{"formula": "AuAgF6", "sg": "#148", "xc": "r2SCAN meta-GGA", "E_form [eV atom⁻¹]": -1.20}
{"formula": "Cu2Al3", "sg": "P-3m1", "xc": "r2SCAN meta-GGA", "E_form [eV atom⁻¹]": -0.19}
{"formula": "InMg2SbO6", "sg": "#146", "xc": "r2SCAN meta-GGA", "E_form [eV atom⁻¹]": -2.25}
{"formula": "Na2Ti3Cl8", "sg": "C2/m", "xc": "r2SCAN+U", "E_form [eV atom⁻¹]": -1.94}
{"formula": "BaSc2P4O14", "sg": "#2", "xc": "r2SCAN meta-GGA", "E_form [eV atom⁻¹]": -2.99}
{"formula": "Fe3YSr2O8", "sg": "#123", "xc": "r2SCAN+U", "E_form [eV atom⁻¹]": -2.58}
{"formula": "Bi4Ti3O12", "sg": "Pc", "xc": "r2SCAN meta-GGA", "E_form [eV atom⁻¹]": -2.29}
{"formula": "SnAgLa3Se7", "sg": "#173", "xc": "r2SCAN+rVV10", "E_form [eV atom⁻¹]": -1.64}
{"formula": "Sc2Cu2Sr3O5Se2", "sg": "#139", "xc": "r2SCAN meta-GGA", "E_form [eV atom⁻¹]": -2.63}
{"formula": "orthorhombic NiYO3", "xc": "r2SCAN+U", "E_form [eV atom⁻¹]": -2.51}
{"formula": "LaAs2", "sg": "#9", "xc": "r2SCAN meta-GGA", "E_form [eV atom⁻¹]": -1.24}
{"formula": "AuAg2F8", "sg": "#12", "xc": "r2SCAN meta-GGA", "E_form [eV atom⁻¹]": -1.19}
{"formula": "SnDy2S5", "sg": "#55", "xc": "r2SCAN meta-GGA", "E_form [eV atom⁻¹]": -1.68}
{"formula": "BiSb3S6", "sg": "#11", "xc": "r2SCAN+rVV10", "E_form [eV atom⁻¹]": -0.33}
{"formula": "IrS2O8", "sg": "#12", "xc": "r2SCAN+rVV10", "E_form [eV atom⁻¹]": -1.10}
{"formula": "Cs2Ni3S4", "sg": "P63/mmc", "xc": "r2SCAN+rVV10", "E_form [eV atom⁻¹]": -0.91}